NaCaB5O9 (P21/c): calculated and measured properties

Density
- calculated, DFT-r2SCAN: 2.64 g/cm³
- expt.: 2.601 g/cm³ (calculated from X-ray cell)